compound  symmetry  case  theory  remark  result
gas-phase reaction La(vinyl)3 → La(vinyl)2 + vinyl  -  -  ωB97M(2)//PBE0-D3(BJ)  not checked against measurements  bond strength as the dissociation enthalpy at T = 298 K 327.6 kJ mol⁻¹
low-density a-InGaZnO4 model with ρ = 5.53 g·cm⁻³  -  In atom (neighbours O at 2.03, 2.10, 2.12, 2.15 and 2.21 Å; nearest metal Ga at 2.91 Å; 3.0 Å from the defect) at an O vacancy (charge +1; the missing O was bonded to 3 In and 1 Ga; nearest metals Ga at 2.2 Å, In at 2.3 Å, In at 2.4 Å, In at 2.8 Å and In at 3.0 Å)  HSE06 on r2SCAN geometries  not checked against measurements; a learned potential made the glass; this method's Ga and In couplings were 30 to 70% too small in two measured radicals; the isotropic part lacks core polarization; this form is never the stable one in HSE06  a_iso(¹¹⁵In) -25.4 MHz; ¹¹⁵In hyperfine interaction along the principal axis of weakest coupling -25.1 MHz; intermediate-magnitude principal value of the ¹¹⁵In hyperfine tensor -25.3 MHz; ¹¹⁵In hyperfine coupling tensor principal component (largest in magnitude) -25.9 MHz
monoclinic ZrO2  P2_1/c  V_Zr defect, charge -1, spin 1/2, about C1 symmetry, nucleus: Zr with 7 O at 2.03 to 2.29 Å, 3.13 Å from the atom with the most spin  HSE06  the state is in doubt; the isotropic part is numerically unsure by about 3 MHz; the isotropic part lacks core polarization  isotropic component of the ⁹¹Zr hyperfine tensor 3.38 MHz
gaseous ZrOBr2  -  name: dibromooxozirconium  r2SCAN-D4//ωB97X-D3(BJ)  not checked against measurements  first vertical ionization energy 10.24 eV; adiabatic IE 9.90 eV; vertical first electron affinity 2.02 eV; adiabatic electron affinity EA_ad 2.21 eV; vertical detachment energy of the anion 2.29 eV
pair of neutral Rh and Sb atoms in vacuum  -  lowest electronic state found, relative to the separate atoms  scalar-relativistic CCSD(T)  not checked against measurements  E_int at R = 1.6 Å 15.45 eV; E_int at R = 1.8 Å 3.675 eV; E_int at R = 2 Å -0.878 eV; E_int at R = 2.2 Å -2.267 eV
single Na atom inserted into an organosilicate glass network (SiCOH) with a 2:3 ratio of methyl groups to Si atoms  -  charge 0, mean over cells  r²SCAN  the glass is a bond-switching model; charge or spin leaves the guest in some cells  Bader charge of Na at the transition state of migration 0.60 e; saddle-point net spin moment for migration 1 Bohr magnetons; distance between Na and the closest neighboring atom in the activated state of migration 2.45 angstrom; glass strain energy at the top of the migration barrier 0.24 eV
the reaction NO* → N* + O* on Ni/Si-terminated NiSi(010) (axes b < a < c)  -  -  harmonic transition-state theory on rev-vdW-DF2  this method missed its lab check on barriers  log10 k_fwd (s⁻¹) at 200 °C 11.2; log10 k_fwd (s⁻¹) at 300 °C 11.6; log10 k_fwd (s⁻¹) at 400 °C 11.9; log₁₀(k_−1/s⁻¹), reverse step, per site with θ = 1 for each reacting adsorbate, T = 300 °C -15.0
Cu  Fm-3m  vacancy-mediated Co diffusion, on Cu's site, paired with a vacancy of Cu  PBEsol on r2SCAN geometries  the same calculation in r2SCAN missed its lab check on differences between solutes  Q with thermal equilibrium vacancies 2.26 eV; activation energy of diffusion at a fixed vacancy concentration 1.01 eV